{"formula": "amorphous oxide of In and Ga in the atomic ratio 1:1", "case": "O atom (bonded to 2 In and 1 Ga; 2.60 Å from the defect) at an O vacancy (charge 0; the missing O was bonded to 3 Ga; nearest metals Ga at 1.4 Å, Ga at 1.9 Å, Ga at 2.3 Å, In at 3.4 Å and Ga at 3.7 Å)", "xc": "r²SCAN", "remark": "such values missed their lab check; a learned potential made the glass; the sign means little, as η is near 1", "quadrupole coupling C_Q of ¹⁷O [MHz]": 4.72, "field-gradient asymmetry η": 0.90}
{"formula": "amorphous oxide of In and Ga in the atomic ratio 3:1", "case": "O atom (bonded to 2 In and 1 Ga; to 1 In and 2 Ga without the defect; 2.75 Å from the defect) at an O vacancy holding one H (charge -1; as H on metal; the missing O was bonded to 2 In and 2 Ga; nearest metals Ga at 1.8 Å, In at 2.3 Å, In at 2.6 Å, Ga at 3.4 Å and Ga at 3.5 Å)", "xc": "HSE06 on r2SCAN geometries", "remark": "such values missed their lab check; a learned potential made the glass; the structure isn't a minimum in HSE06; it may ionize in a larger cell; metals trap two of the electrons, and in HSE06 such forms are almost never as stable as charge +1; includes a lasting rearrangement of the glass", "quadrupole coupling C_Q of ¹⁷O [MHz]": 5.83}
{"formula": "non-crystalline In–Ga–Zn oxide with [In]:[Ga]:[Zn] = 3:2:1", "case": "O atom (bonded to 3 In and 1 Ga at 1.90 to 2.36 Å), defect-free, melt-quenched sample 4", "xc": "r2SCAN with semicore states", "remark": "such values missed their lab check; a learned potential made the glass", "quadrupole coupling C_Q of ¹⁷O [MHz]": -1.98}
{"formula": "non-crystalline In–Ga–Zn oxide with [In]:[Ga]:[Zn] = 1:2:1", "case": "O atom (bonded to 1 In and 2 Ga at 1.83 to 2.28 Å), defect-free, melt-quenched sample 8", "xc": "LAK on r2SCAN geometries", "remark": "such values missed their lab check; a learned potential made the glass", "quadrupole coupling C_Q of ¹⁷O [MHz]": 4.26}
{"formula": "glassy In2O3", "case": "O atom (bonded to 3 In; 2.99 Å from the defect) at interstitial H (charge -1; as H on metal; nearest metals In at 1.7 Å, In at 3.1 Å, In at 3.1 Å, In at 3.2 Å and In at 3.5 Å)", "xc": "HSE06 on r2SCAN geometries", "remark": "such values missed their lab check; a learned potential made the glass; usually not the lowest form at this charge; includes a lasting rearrangement of the glass", "quadrupole coupling C_Q of ¹⁷O [MHz]": 6.13}
{"formula": "amorphous oxide of Ga and Zn in the atomic ratio 1:1", "case": "O atom (bonded to 2 Ga and 1 Zn; 2.67 Å from the defect) at interstitial H (charge +1; as a hydroxyl; nearest metals Ga at 2.4 Å, Ga at 2.5 Å, Zn at 2.8 Å, Zn at 2.8 Å and Ga at 3.0 Å)", "xc": "r²SCAN", "remark": "such values missed their lab check; a learned potential made the glass", "quadrupole coupling C_Q of ¹⁷O [MHz]": 5.17, "field-gradient asymmetry η": 0.28}
{"formula": "amorphous oxide of In and Ga in the atomic ratio 2:1", "case": "O atom (bonded to 3 In and 1 Ga at 2.00 to 2.24 Å) (the higher in coupling of 2 such), defect-free, melt-quenched sample 3", "xc": "LAK on r2SCAN geometries", "remark": "such values missed their lab check; a learned potential made the glass", "quadrupole coupling C_Q of ¹⁷O [MHz]": 2.11}
{"formula": "non-crystalline In–Ga–Zn oxide with [In]:[Ga]:[Zn] = 3:1:1", "case": "O atom (bonded to 1 In, 1 Ga and 1 Zn; 2.97 Å from the defect) at an O vacancy holding one H (charge -1; as H on metal; the missing O was bonded to 4 In; nearest metals In at 2.2 Å, In at 2.3 Å, In at 2.5 Å, In at 2.6 Å and Ga at 3.5 Å)", "xc": "r²SCAN", "remark": "such values missed their lab check; a learned potential made the glass; it may ionize in a larger cell; metals trap two of the electrons, and in HSE06 such forms are almost never as stable as charge +1", "quadrupole coupling C_Q of ¹⁷O [MHz]": 6.11, "field-gradient asymmetry η": 0.20}
{"formula": "non-crystalline In–Ga–Zn oxide with [In]:[Ga]:[Zn] = 2:1:2", "case": "O atom (bonded to 1 Ga and 3 Zn; 2.77 Å from the defect) at an O vacancy holding one H (charge -1; as H on metal; the missing O was bonded to 1 In, 1 Ga and 1 Zn; nearest metals Ga at 1.8 Å, Zn at 1.9 Å, Zn at 2.5 Å, In at 2.7 Å and Ga at 3.6 Å)", "xc": "HSE06 on r2SCAN geometries", "remark": "such values missed their lab check; a learned potential made the glass; it may ionize in a larger cell; metals trap two of the electrons, and in HSE06 such forms are almost never as stable as charge +1", "quadrupole coupling C_Q of ¹⁷O [MHz]": -3.70}
{"formula": "non-crystalline In–Ga–Zn oxide with [In]:[Ga]:[Zn] = 1:4:1", "case": "O atom (neighbours Ga at 1.91 Å (which has 5 O), Zn at 2.12 Å (4 O), In at 2.12 Å (5 O), In at 2.37 Å (6 O); 2.41 Å from the defect) at an O vacancy (charge +2; the missing O was bonded to 2 Ga and 1 Zn; nearest metals Ga at 1.9 Å, Zn at 2.1 Å, Ga at 2.6 Å, Ga at 3.4 Å and Ga at 3.4 Å)", "xc": "LAK on r2SCAN geometries", "remark": "such values missed their lab check; a learned potential made the glass; includes a lasting rearrangement of the glass", "quadrupole coupling C_Q of ¹⁷O [MHz]": 2.32, "field-gradient asymmetry η": 0.50}
{"formula": "amorphous oxide of In and Ga in the atomic ratio 1:5", "case": "O atom (bonded to 1 In and 2 Ga at 1.81 to 2.57 Å), defect-free, melt-quenched sample 3", "xc": "r2SCAN with semicore states", "remark": "such values missed their lab check; a learned potential made the glass; the sign means little, as η is near 1", "quadrupole coupling C_Q of ¹⁷O [MHz]": 4.80}
{"formula": "amorphous Ga-Zn oxide (Ga:Zn = 5:1)", "case": "O atom (bonded to 2 Ga and 1 Zn; 2.23 Å from the defect) at interstitial H (charge -1; as a hydroxyl; nearest metals Ga at 2.4 Å, Ga at 2.6 Å, Ga at 2.7 Å, Zn at 3.0 Å and Ga at 3.2 Å)", "xc": "LAK on r2SCAN geometries", "remark": "such values missed their lab check; a learned potential made the glass; metals trap two of the electrons", "quadrupole coupling C_Q of ¹⁷O [MHz]": 4.12}
{"formula": "amorphous oxide of Ga and Zn in the atomic ratio 2:1", "case": "O atom (bonded to 2 Ga and 1 Zn; 3.50 Å from the defect) at interstitial H (charge +1; as a hydroxyl; nearest metals Zn at 2.3 Å, Ga at 2.4 Å, Ga at 2.9 Å, Zn at 3.0 Å and Ga at 3.1 Å)", "xc": "HSE06 on r2SCAN geometries", "remark": "such values missed their lab check; a learned potential made the glass; includes a lasting rearrangement of the glass", "quadrupole coupling C_Q of ¹⁷O [MHz]": 6.03}
{"formula": "amorphous oxide of In and Ga in the atomic ratio 1:2", "case": "O atom (bonded to 1 In and 2 Ga; 3.81 Å from the defect) at interstitial H (charge +1; as a hydroxyl; nearest metals Ga at 2.4 Å, Ga at 2.5 Å, In at 2.6 Å, Ga at 2.9 Å and In at 3.3 Å)", "xc": "HSE06 on r2SCAN geometries", "remark": "such values missed their lab check; a learned potential made the glass; includes a lasting rearrangement of the glass", "quadrupole coupling C_Q of ¹⁷O [MHz]": -6.12}
{"formula": "amorphous oxide of In and Zn in the atomic ratio 5:1", "case": "O atom (bonded to 3 In and 1 Zn; to 4 In without the defect; 3.19 Å from the defect) at an O vacancy holding two H (charge 0; as two H on metals; the missing O was bonded to 3 In; nearest metals In at 1.8 Å, In at 2.3 Å, In at 2.4 Å, In at 3.1 Å and In at 3.3 Å)", "xc": "LAK on r2SCAN geometries", "remark": "such values missed their lab check; a learned potential made the glass", "quadrupole coupling C_Q of ¹⁷O [MHz]": 1.72}
{"formula": "amorphous In-Zn oxide (In:Zn = 1:5)", "case": "O atom (bonded to 2 In and 2 Zn at 1.98 to 2.20 Å), defect-free, quenched sample 3", "xc": "r2SCAN with semicore states", "remark": "such values missed their lab check; a learned potential made the glass; the sign means little, as η is near 1", "quadrupole coupling C_Q of ¹⁷O [MHz]": -2.86}
{"formula": "glassy Ga2O3", "case": "O atom (bonded to 3 Ga at 1.82 to 2.01 Å), defect-free, melt-quenched sample 7", "xc": "LAK on r2SCAN geometries", "remark": "such values missed their lab check; a learned potential made the glass", "quadrupole coupling C_Q of ¹⁷O [MHz]": 5.93}
{"formula": "non-crystalline In–Ga–Zn oxide with [In]:[Ga]:[Zn] = 1:1:4", "case": "O atom (bonded to 1 In, 1 Ga and 1 Zn; 3.00 Å from the defect) at an O vacancy holding one H (charge +1; as H on metal; the missing O was bonded to 1 In, 1 Ga and 2 Zn; nearest metals Ga at 1.8 Å, Zn at 2.0 Å, In at 2.5 Å, Zn at 2.6 Å and Ga at 3.2 Å)", "xc": "r²SCAN", "remark": "such values missed their lab check; a learned potential made the glass; the sign means little, as η is near 1", "quadrupole coupling C_Q of ¹⁷O [MHz]": 4.57, "field-gradient asymmetry η": 0.92}
{"formula": "non-crystalline In–Ga–Zn oxide with [In]:[Ga]:[Zn] = 3:1:2", "case": "O atom (bonded to 2 In and 2 Zn; 2.91 Å from the defect) at an O vacancy holding one H (charge -1; as H on metal; the missing O was bonded to 1 In and 2 Zn; nearest metals Zn at 1.8 Å, Zn at 2.0 Å, In at 2.1 Å, In at 3.3 Å and Ga at 3.4 Å)", "xc": "r²SCAN", "remark": "such values missed their lab check; a learned potential made the glass; it may ionize in a larger cell; metals trap two of the electrons, and in HSE06 such forms are almost never as stable as charge +1", "quadrupole coupling C_Q of ¹⁷O [MHz]": 2.69, "field-gradient asymmetry η": 0.51}
{"formula": "non-crystalline In–Ga–Zn oxide with [In]:[Ga]:[Zn] = 2:1:1", "case": "O atom (bonded to 3 In and 1 Zn; 3.48 Å from the defect) at an O vacancy with one H 2.1 Å away (charge -1; as H on metal; the missing O was bonded to 2 In and 1 Ga; the metals nearest to the vacant site are Ga at 1.5 Å, In at 1.7 Å, In at 2.3 Å, Ga at 3.8 Å and In at 3.9 Å)", "xc": "r²SCAN", "remark": "such values missed their lab check; a learned potential made the glass; metals trap two of the electrons, and in HSE06 such forms are almost never as stable as charge +1", "quadrupole coupling C_Q of ¹⁷O [MHz]": -2.05, "field-gradient asymmetry η": 0.74}
{"formula": "amorphous Ga-Zn oxide (Ga:Zn = 1:5)", "case": "O atom (bonded to 4 Zn; 3.69 Å from the defect) at an O vacancy (charge 0; the missing O was bonded to 1 Ga and 2 Zn; nearest metals Zn at 1.6 Å, Zn at 1.6 Å, Ga at 1.6 Å, Zn at 3.2 Å and Zn at 3.4 Å)", "xc": "HSE06 on r2SCAN geometries", "remark": "such values missed their lab check; a learned potential made the glass", "quadrupole coupling C_Q of ¹⁷O [MHz]": 2.39}
{"formula": "amorphous oxide of In and Zn in the atomic ratio 1:2", "case": "O atom (bonded to 2 In and 1 Zn; to 3 In and 2 Zn without the defect; 3.47 Å from the defect) at an O vacancy holding one H (charge +1; as H on metal; the missing O was bonded to 3 In and 2 Zn; nearest metals Zn at 1.9 Å, In at 2.1 Å, In at 2.5 Å, In at 2.7 Å and Zn at 2.7 Å)", "xc": "HSE06 on r2SCAN geometries", "remark": "such values missed their lab check; a learned potential made the glass", "quadrupole coupling C_Q of ¹⁷O [MHz]": 2.57}
{"formula": "amorphous InGaZnO4 of low density (5.24 g/cm³)", "case": "O atom (bonded to 1 In, 1 Ga and 1 Zn; 2.90 Å from the defect) at an O vacancy with one H 2.8 Å away (charge -1; as H on metal; the missing O was bonded to 2 Ga and 2 Zn; the metals nearest to the vacant site are Ga at 1.5 Å, Ga at 1.6 Å, Zn at 2.5 Å, Zn at 2.8 Å and Ga at 3.6 Å)", "xc": "r²SCAN", "remark": "such values missed their lab check; a learned potential made the glass; metals trap two of the electrons, and in HSE06 such forms are almost never as stable as charge +1", "quadrupole coupling C_Q of ¹⁷O [MHz]": 4.00, "field-gradient asymmetry η": 0.26}
{"formula": "amorphous In-Ga-Zn oxide (In:Ga:Zn = 2:1:3)", "case": "O atom (bonded to 1 In, 1 Ga and 2 Zn; 2.64 Å from the defect) at an O vacancy holding one H (charge -1; as H on metal; the missing O was bonded to 2 In and 1 Ga; nearest metals In at 1.9 Å, Ga at 1.9 Å, In at 2.4 Å, Zn at 2.6 Å and Zn at 3.3 Å)", "xc": "LAK on r2SCAN geometries", "remark": "such values missed their lab check; a learned potential made the glass; it may ionize in a larger cell; metals trap two of the electrons, and in HSE06 such forms are almost never as stable as charge +1; the sign means little, as η is near 1", "quadrupole coupling C_Q of ¹⁷O [MHz]": 3.55}